DFT results

ZrWSn₂Se₈ (space group C2/m, #12)
functional: GGA-PBEsol
density of states N(E) averaged over approximately E_F ± 0.4 eV: 0.454 states/eV per atom
modulus of rigidity (Hill average): 16.18 GPa
Hill Young's modulus E_H: 41.05 GPa
max. Γ phonon freq. (computed cell): 233.7 cm-1
Poisson's ratio (Voigt–Reuss–Hill average): 0.269
longitudinal wave speed c_L in a polycrystal: 2.864 km s⁻¹

Ca₂MgAg (space group Cmmm, #65)
functional: GGA-PBEsol
density of states N(E) averaged over approximately E_F ± 0.4 eV: 0.760 states/eV per atom
max. Γ phonon freq. (computed cell): 195.3 cm-1

RhPtNi2Cu4 (space group Fmm2)
functional: AM05
density of states N(E) averaged over approximately E_F ± 0.4 eV: 1.108 states/eV per atom
electron spin polarization in an energy window around E_F: -21.04 %
maximum site-projected spin moment: 0.457 μB

Mg₂CoZn₂Cu (space group C2/m, #12)
functional: GGA-PBEsol
density of states N(E) averaged over approximately E_F ± 0.4 eV: 0.466 states/eV per atom
modulus of rigidity (Hill average): 54.29 GPa
Hill Young's modulus E_H: 138.6 GPa
max. Γ phonon freq. (computed cell): 318.6 cm-1
ΔH_mix relative to Mg₂CoZn₃ (R3̄m) and Mg₂CoCu₃ (R3̄m): -28.03 meV atom⁻¹
Poisson's ratio (Voigt–Reuss–Hill average): 0.276

B1 indium monoselenide
functional: SOGGA
density of states N(E) averaged over approximately E_F ± 0.4 eV: 0.466 states/eV per atom

Hf5FeS6 (space group P-31m)
functional: optPBE-vdW
remark: not the ground state
density of states N(E) averaged over approximately E_F ± 0.4 eV: 0.540 states/eV per atom
electron spin polarization in an energy window around E_F: 4.36 %
maximum site-projected spin moment: 2.794 μB

Sn₃Se₄Te₂ (space group C2/m, #12)
functional: LDA
density of states N(E) averaged over approximately E_F ± 0.4 eV: 0.420 states/eV per atom

AgCr₄NiTe₈ (space group F4̄3m, #216)
functional: OFR2
density of states N(E) averaged over approximately E_F ± 0.4 eV: 0.451 states/eV per atom
electron spin polarization in an energy window around E_F: 30.13 %
maximum site-projected spin moment: 3.001 μB

Y₄HfZrN₆ (space group C2/m, #12), (001)-plane biaxial strain: -3.6%
functional: AM05
density of states N(E) averaged over approximately E_F ± 0.4 eV: 0.185 states/eV per atom

NiSn₂ (space group Fm3̄m, #225)
functional: OFR2
remark: doubtful: the k-mesh, or the interpolation on it, may be too coarse
density of states N(E) averaged over approximately E_F ± 0.4 eV: 0.438 states/eV per atom

TaN (tantalum nitride) (space group Cmcm, #63)
functional: OFR2
density of states N(E) averaged over approximately E_F ± 0.4 eV: 0.249 states/eV per atom

hexagonal zirconium monoxide
functional: GGA-PBEsol
density of states N(E) averaged over approximately E_F ± 0.4 eV: 0.109 states/eV per atom
max. Γ phonon freq. (computed cell): 534.3 cm-1